Simulation summary

Mg2Si in Fm-3m was studied in PBE0, where its long-wavelength transverse optical (TO) phonon frequency equals 283 cm⁻¹. Experimentally, it has a zone-centre TO phonon of 271 cm⁻¹ (300 K, dispersive Fourier reflection spectroscopy).
spinel Co3O4 was studied in revPBE+D3 (remark: D3 may have made this false; the highest polar mode's), where its long-wavelength transverse optical (TO) phonon frequency equals 605 cm⁻¹.